First-principles data

SbGaN2 (space group No. 156) by SevenNet-l3i5 (machine-learned potential) (remark: doubtful: it relaxed to a cell whose proportions differ from the given one's by over 8%) => elastic constant C11 242.8 GPa, elastic constant C12 115.1 GPa, elastic constant C13 29.10 GPa, elastic constant C33 80.45 GPa, elastic constant C44 -18.12 GPa
AuInO2 (space group No. 156) by MACE-MPA-0 (machine-learned potential) => elastic constant C11 99.64 GPa, elastic constant C12 95.87 GPa, elastic constant C13 27.64 GPa, elastic constant C33 39.02 GPa, elastic constant C44 -1.04 GPa
PtTi (space group Pm-3m), on the lattice of CoTi by EAM (force field) => elastic constant C11 237.8 GPa, elastic constant C12 287.3 GPa, elastic constant C44 103.9 GPa
Heusler TiCo2Mn (space group No. 225) by SevenNet-0 (machine-learned potential) => elastic constant C11 162.8 GPa, elastic constant C12 127.1 GPa, elastic constant C44 -29.25 GPa
Rb3LiO2 (space group No. 224) by MACE-MPA-0 (machine-learned potential) => elastic constant C11 64.87 GPa, elastic constant C12 4.85 GPa, elastic constant C44 -18.50 GPa
CuInCr2Se6 (space group R3) by SevenNet-0 (machine-learned potential) (remark: doubtful: it relaxed to a cell whose proportions differ from the given one's by over 8%) => elastic constant C11 71.26 GPa, elastic constant C12 39.85 GPa, elastic constant C13 17.26 GPa, elastic constant C33 25.14 GPa, elastic constant C44 -5.01 GPa
La2FeP2Se (space group No. 187) by MACE-MPA-0 (machine-learned potential) => elastic constant C11 52.99 GPa, elastic constant C12 30.49 GPa, elastic constant C13 36.91 GPa, elastic constant C33 102.0 GPa, elastic constant C44 -11.49 GPa
B2 HfIr by BLYP (remark: doubtful: the cell is unstable against strain in DFT) => elastic constant C11 184.3 GPa, elastic constant C12 201.0 GPa, elastic constant C44 53.35 GPa
ZnPbSeTe (space group P3m1) by PBE (remark: doubtful: the cell is unstable against strain in DFT) => elastic constant C11 55.52 GPa, elastic constant C12 19.81 GPa, elastic constant C13 11.88 GPa, elastic constant C33 28.63 GPa, elastic constant C44 -5.50 GPa
TaWO4 (space group No. 119) by PET-MAD-S 1.6 (machine-learned potential) => elastic constant C11 627.1 GPa, elastic constant C12 113.0 GPa, elastic constant C13 38.52 GPa, elastic constant C33 274.5 GPa, elastic constant C44 -50.96 GPa
SnZnO2 (space group No. 99) by LDA (remark: doubtful: the cell is unstable against strain in DFT) => elastic constant C11 104.6 GPa, elastic constant C12 94.13 GPa, elastic constant C13 7.73 GPa, elastic constant C33 19.49 GPa, elastic constant C44 -8.30 GPa
Si5C4Ge (space group No. 160) by PET-MAD-S 1.6 (machine-learned potential) => elastic constant C11 318.5 GPa, elastic constant C12 86.61 GPa, elastic constant C13 1.29 GPa, elastic constant C33 102.5 GPa, elastic constant C44 -27.77 GPa